According to PBEsol ΔSCF on r2SCAN+rVV10 geometries, a surface Cu atom (bonded to H and O, and to Si of the adsorbate; 0.7 Å below the adsorbate-free surface's top heavy atom) beside reacted trisilylamine (split into H8NSi3 (on Cu and O) and H (on Cu)) on bare Cu2O(111) surface (areal coverage of 0.81 per square nanometer) (remark: its lab check passed, but had no case like this; another termination may be more stable; the surface is metastable, as it has a lower form; its calibration, in a metal, may not carry over; other products may be lower; less sure for a transition metal in a compound) has a core-level Cu 2p3/2 binding energy (from the vacuum level of the adsorbate-free surface, calibrated to one measured line) of 937.98 eV.
According to PBEsol ΔSCF on r2SCAN+rVV10 geometries, a surface Cu atom (bonded to H and 8 Cu, and to Si of the adsorbate; 0.1 Å above the adsorbate-free surface's top heavy atom) beside reacted SiH2I2 (split into SiH2 (on Cu) and 2 × I (on Cu)) on clean Cu(100) (areal coverage of 0.99 per square nanometer) (remark: its lab check passed, but had no case like this; other products may be lower) has a core-level Cu 2p3/2 binding energy (from the Fermi level, calibrated to one measured line) of 933.09 eV and a core-level Cu 2p3/2 binding-energy shift (relative to the substrate's own line) of 0.28 eV.